DFT results

Q: What does HSE06 give for a neutral vacant S site (Va_S) (site 3 of 8) in Cd3Hg4ZnS8 (space group No. 6) (32-atom simulation cell, with respect to the elemental phases) (remark: doubtful: it includes the strain energy of another functional's geometry)?
A: The formation energy is 1.81 eV.

Task: estimate the PBEsol result for a neutral native Se interstitial (Se_i) in MgCdZn2Se4 (space group No. 25) (32-atom simulation cell, with respect to the elemental phases).
Answer: formation energy 1.32 eV

Q: What does LDA give for a neutral vacant Ag site (Va_Ag) (site 2 of 7) in Ag14GaSn (space group No. 38) (32-atom simulation cell, with respect to the elemental phases) (remark: doubtful: it includes the strain energy of another functional's geometry)?
A: The formation energy is 1.31 eV.

Task: estimate the HSE06 result for a neutral Al vacancy (next to 3 Al, 8 Cu and 1 Ga) in Cu7GaAl4 (space group P-1) (24-atom cell, from the pure elements) (remark: doubtful: it includes the strain energy of another functional's geometry).
Answer: formation energy 0.92 eV